Computed values

At the r2SCAN+U level, LiNbO3-type LiUO3 shows a mean Bader charge (Li) of 0.90 e, a mean Bader charge (U) of 2.87 e and a mean Bader charge (O) of -1.26 e.
At the r2SCAN+U level, LiTl2PuBr6 (space group P21/c) shows a mean Bader charge (Li) of 0.92 e, a mean Bader charge (Tl) of 0.72 e, a mean Bader charge (Pu) of 1.94 e and a mean Bader charge (Br) of -0.72 e.
According to r2SCAN+U+rVV10, C12H20N2NiO12 (space group P-1) has a mean Bader charge (N) of -1.35 e, a mean Bader charge (H) of 0.47 e, a mean Bader charge (Ni) of 1.43 e, a mean Bader charge (C) of 0.60 e and a mean Bader charge (O) of -1.28 e.
According to r²SCAN, Ta3CoN (space group P-1) has a mean Bader charge (Ta) of 1.11 e, a mean Bader charge (Co) of -1.47 e and a mean Bader charge (N) of -1.87 e.
According to r2SCAN+U, Ba3NiRu2O9 (space group P-3m1) has a mean Bader charge (Ba) of 1.60 e, a mean Bader charge (Ni) of 1.41 e, a mean Bader charge (Ru) of 2.06 e and a mean Bader charge (O) of -1.15 e.
According to r²SCAN, Mg16AuZn12 (space group Cm) has a mean Bader charge (Mg) of 1.43 e, a mean Bader charge (Au) of -2.68 e and a mean Bader charge (Zn) of -1.69 e.
According to r²SCAN, W2RhPt2 (space group C2/m) has a mean Bader charge (W) of 0.81 e, a mean Bader charge (Rh) of -0.36 e and a mean Bader charge (Pt) of -0.63 e.
At the r²SCAN level, LaRhBi (space group Pnma) shows a mean Bader charge (La) of 1.46 e, a mean Bader charge (Rh) of -1.00 e and a mean Bader charge (Bi) of -0.45 e.